{"formula": "WMoSe2Te2", "sg": "P-6m2", "xc": "rev-vdW-DF2", "formation energy [eV/atom]": -0.34}
{"formula": "Ni6CSi2", "sg": "P-62m, no. 189", "xc": "PBEsol", "formation energy [eV/atom]": -0.36}
{"formula": "Ti2NbN3", "sg": "C2/m, no. 12", "case": "C2/m-type order, 50% pairs of dissimilar atoms", "xc": "SevenNet-0 (machine-learned potential)", "formation energy [eV/atom]": -1.51}
{"formula": "Mg4WSiO8", "sg": "P3m1, no. 156", "xc": "TPSS", "remark": "doubtful: it includes the strain energy of another functional's geometry", "formation energy [eV/atom]": -2.37}
{"formula": "Y2Sc3GaN6", "sg": "P3m1, no. 156", "xc": "SevenNet-l3i5 (machine-learned potential)", "formation energy [eV/atom]": -1.51}
{"formula": "Sr2ZrTiO6", "sg": "P4/mmm, no. 123", "xc": "TPSS", "formation energy [eV/atom]": -3.25}
{"formula": "Ta5MoC6", "sg": "Cmmm, no. 65", "xc": "RPBE", "remark": "doubtful: it includes the strain energy of another functional's geometry", "formation energy [eV/atom]": -0.53}
{"formula": "ZnSiN2", "sg": "P-6m2", "xc": "PBEsol+D3(BJ)", "formation energy [eV/atom]": 0.23}
{"formula": "ZrHf2Nb", "sg": "Pmm2, no. 25", "xc": "r2SCAN", "formation energy [eV/atom]": 0.11}
{"formula": "spinel ZnGa2O4", "sg": "Fd-3m", "xc": "SevenNet-l3i5 (machine-learned potential)", "formation energy [eV/atom]": -1.78}
{"formula": "Al4B3P7", "sg": "Cm", "xc": "PBEsol+D3(BJ)", "remark": "doubtful: it includes the strain energy of another functional's geometry", "formation energy [eV/atom]": -0.29}
{"formula": "Al10P8SbAs", "sg": "Pm", "xc": "PBE+D3", "remark": "doubtful: it includes the strain energy of another functional's geometry", "formation energy [eV/atom]": -0.56}
{"formula": "Ta2V3C5", "sg": "P-6m2, no. 187", "xc": "PBEsol", "formation energy [eV/atom]": -0.15}
{"formula": "NbMo", "sg": "R-3m, no. 166", "xc": "PBEsol", "formation energy [eV/atom]": 0.27}
{"formula": "Ba2SrSn3O9", "sg": "Cmmm, no. 65", "xc": "PBEsol", "formation energy [eV/atom]": -2.33}
{"formula": "VTa", "sg": "R-3m, no. 166", "xc": "MACE-MPA-0 (machine-learned potential)", "formation energy [eV/atom]": 0.28}
{"formula": "Mo6GaP", "sg": "Pm-3, no. 200", "xc": "rev-vdW-DF2", "remark": "doubtful: it includes the strain energy of another functional's geometry", "formation energy [eV/atom]": -0.19}
{"formula": "Fe2Si2O7", "sg": "C2/c, no. 15", "xc": "PBE+U", "formation energy [eV/atom]": -2.51}
{"formula": "HfSiO4", "sg": "Cmmm", "observed": "HfSiO4 (hafnon (zircon structure), I41/amd): formation enthalpy = -3.5422 eV/atom (298 K, drop solution calorimetry)", "xc": "SCAN", "formation energy [eV/atom]": -3.25}
{"formula": "NbW2MoSe8", "sg": "P-6m2, no. 187", "xc": "PBE+D3(BJ)", "formation energy [eV/atom]": -0.65}
{"formula": "K2AuF4", "sg": "C2/m, no. 12", "xc": "r2SCAN", "remark": "doubtful: it includes the strain energy of another functional's geometry", "formation energy [eV/atom]": -2.07}
{"formula": "Mn3GaN", "sg": "Pm-3m, no. 221", "xc": "PBE", "formation energy [eV/atom]": -0.32}
{"formula": "K2BaSi4", "sg": "Ima2, no. 46", "xc": "r2SCAN+D4", "formation energy [eV/atom]": -0.22}
{"formula": "HfTa3N4", "sg": "R-3m", "xc": "PET-OMAD-S (machine-learned potential)", "formation energy [eV/atom]": -1.30}